DFT results

monoclinic CoSi3Zr3 (C2/m), v_Zr^{×} (10-fold site), 42-atom cell
functional: HSE06
electronic DOS in a window of about ±0.4 eV centered on the Fermi energy: 0.366 states/eV per atom

TiIr2Ga (P4/mmm), neutral Ga-on-Ti antisite, 32-atom cell
functional: HSE06
electronic DOS in a window of about ±0.4 eV centered on the Fermi energy: 0.253 states/eV per atom

monoclinic Ag5MgPd6 (C2/m), v_Pd^{×} (next to 7 Ag, 1 Mg and 4 Pd), 36-atom cell
functional: HSE06
electronic DOS in a window of about ±0.4 eV centered on the Fermi energy: 0.259 states/eV per atom

triclinic ordered MgZr0.25Ti0.75O3 (P-1)
functional: LDA
remark: doubtful: it includes the strain energy of another functional's geometry
E_mix (ref. MgTiO3 and MgZrO3, both Pnma): 10.58 meV/atom

monoclinic Li5NbO5 (C2/c)
functional: HSE06
unit-cell parameter a: 5.650 Å
b: 9.213 Å
unit-cell edge length c: 8.946 Å

La3Cu (P4/mmm), (110) surface, 12.8 Å film
functional: HSE06
remark: doubtful: it includes the strain energy of another functional's geometry
surface energy: 0.71 J/m²

tetragonal Mg2Rh (I4/mmm), (1 1 0) facet, 8.9 Å film
functional: WC
remark: doubtful
electronic DOS in a window of about ±0.2 eV centered on the Fermi energy: 0.482 states/eV per atom

B-type Sc2O3 (C2/m), Cd substituting for Sc (site 2 of 3), 1 in 18
functional: PBEsol
remark: doubtful: the moment doesn't fit the electron count, so bands are partly filled on this k-mesh
total magnetization of the cell: 0.824 Bohr magnetons
largest single-site spin moment (m_max): 0.160 Bohr magnetons

monoclinic B2Ir7Y3 (C2/m), v_B^{×}, 36-atom cell
functional: r2SCAN
electronic DOS in a window of about ±0.4 eV centered on the Fermi energy: 0.734 states/eV per atom

monoclinic Cd5S2SeTe3Zn (Cm)
functional: r2SCAN
average electron effective mass: 0.11 m_0

SrSb2 (P21/m), (010) surface, 6.5 Å film
functional: PBEsol
surface energy: 0.71 J/m²

Te4O4SeS3 (Cm)
functional: r²SCAN+D3(BJ)
hole conductivity effective mass (directional harmonic mean): 0.674 m_0
E_mix (ref. TeOSe and TeOS, both P21/m): 1.059 meV/atom

monoclinic MoS3SeTa (Cm), two-dimensional crystal, 1 layer
functional: HISS
calculated Eg: 0.00 eV

Hf6CO2 (P-31m)
functional: SevenNet-0 (machine-learned potential)
B0: 170 GPa

monoclinic HgI4SnTl2 (C2/m)
functional: HSE12s
calculated minimum direct energy gap: 2.383 eV

orthorhombic ordered Ba1.5Sr0.5SnO4 (Amm2)
functional: HSE06
volume per atom: 16.0 Å3/atom

Co6Zn2CdSi3 (Cmmm)
functional: TM
volume per atom: 11.3 Å3/atom

monoclinic Ni3Ti2 (C2/m)
functional: TM
electronic DOS in a window of about ±0.4 eV centered on the Fermi energy: 0.865 states/eV per atom

triclinic diniobium pentoxide (P-1), Ge_Nb, 1 in 8
functional: SOGGA11
remark: doubtful: it includes the strain energy of another functional's geometry
substitution energy E_sub: 6.51 eV

tetragonal CuGaPd6 (P4/mmm), Ga_Cu^{×}, 32-atom cell
functional: r²SCAN+rVV10
electronic DOS in a window of about ±0.4 eV centered on the Fermi energy: 0.824 states/eV per atom

kotulskite (PdTe) (P63/mmc)
functional: PBEsol
electronic DOS in a window of about ±0.4 eV centered on the Fermi energy: 0.510 states/eV per atom

monoclinic Ag4Al3 (Cm), (0 1 0) facet, 7.4 Å film
functional: HSE06
electronic DOS in a window of about ±0.2 eV centered on the Fermi energy: 0.255 states/eV per atom

monoclinic Co4MnPd (P2/m)
functional: r2SCAN
wavenumber of the lowest-lying optical phonon at the Brillouin zone centre (negative if imaginary): 64.38 cm-1

cubic CoMgRhSi (F-43m), (1 1 0) facet, 8.2 Å film
functional: r²SCAN+rVV10
work function φ: 4.44 eV